Crystal	Symmetry	Case	Theory	Remark	Result
BaMoAsO6	P-31m	-	PBEsol	-	calculated band gap 0.0 eV
MnGeSe$_{4}$	C2/m	spins alternating (001) planes	rVV10	-	magnetic moment 0.0 μB per atom
In$_{4}$Te$_{2}$SeS	R3m	+1.5% biaxial strain in the (0001) plane	PET-OMat-S+D3(BJ) (machine-learned potential)	-	volume 32 Å³ per atom
tungsten disulphide	Pa$\bar{3}$	-	revTPSS	-	density of states within about 0.4 eV of the Fermi level 1.013 states/eV per atom
Cs$_{4}$K$_{2}$SbP	P$\bar{6}$m2	+2% uniaxial strain along [0001]	SCAN	-	volume 47 Å³ per atom
Hf2GeSiO8	I-4	-	r2SCAN	-	electron effective mass 1.40 electron masses
Pt5CuP	P4/mmm	-	SCAN	-	density of states within about 0.2 eV of the Fermi level 0.748 states/eV per atom
UPdSb$_{2}$	P4/nmm	+1% biaxial strain in the (001) plane	r2SCAN	-	density of states within about 0.4 eV of the Fermi level 0.682 states/eV per atom; largest spin moment on one atom 2.295 μB
K$_{2}$N$_{2}$Cl	C2/m	+1.5% uniaxial strain along [100]	r2SCAN	-	longest distance from K to its first shell of neighbours 3.138 Å; mean transverse strain -0.450 %
MnRhPd$_{6}$	P4/mmm	-	MS-PBEl	doubtful	magnetic moment 0.0 μB per atom
Zr$_{2}$VNiGe$_{2}$	P$\bar{4}$m2	-	PBEsol	-	bulk modulus 157 GPa
AuSnBi	I4mm	-	BEEF-vdW	-	volume 27 Å³ per atom
K$_{2}$Ga$_{2}$IBr$_{5}$	P1	-	LDA	-	formation energy -1.4 eV per atom
ordered CdS$_{0.5}$Te$_{0.5}$	I$\bar{4}$2d	-	PBEsol	-	hole mass (harmonic mean over directions) 0.196 m_e
Nb$_{3}$VS$_{8}$	P$\bar{6}$m2	-	PBEsol	doubtful: it includes the strain energy of another functional's geometry	formation energy -1.1 eV per atom
SrAg$_{2}$Te$_{2}$	P$\bar{3}$m1	-	RPA@r2SCAN	-	formation energy -0.9 eV per atom
RbLiH$_{2}$Br$_{2}$Cl$_{2}$	C2	+1.2% uniaxial strain along [010]	LDA	-	hole mass (harmonic mean over directions) 1.617 m_e
CsSrBi	P4/nmm	at 3 GPa	PBEsol+D3(BJ)	-	volume 40 Å³ per atom
B$_{3}$P$_{2}$As	P3m1	-	r2SCAN	-	volume 12 Å³ per atom
trigonal Ba2EuSb2	No. 164	-	r2SCAN	-	lowest optical phonon at the zone centre (negative if imaginary) 57.30 cm⁻¹
Pb$_{2}$SnZnS$_{4}$	Pm	at 8 GPa	MS0	-	hole mass (harmonic mean over directions) 0.385 m_e
Lu$_{3}$PbC	Pm$\bar{3}$m	-	r2SCAN	-	density of states within about 0.2 eV of the Fermi level 0.420 states/eV per atom; shear modulus (Hill average) 70.62 GPa; Young's modulus (Hill average) 168.8 GPa; elastic constant C11 199.7 GPa; elastic constant C12 38.53 GPa; elastic constant C44 64.65 GPa
FePd$_{4}$Pt$_{4}$	C2/m	on the lattice of FePd4Ni4	r2SCAN	-	density of states within about 0.2 eV of the Fermi level 0.856 states/eV per atom; spin polarisation near the Fermi level -13.81 %; largest spin moment on one atom 3.393 μB
Ag$_{2}$CoAl$_{3}$	P4/mmm	-	PBEsol	without LO-TO splitting	highest zone-center phonon 359 cm⁻¹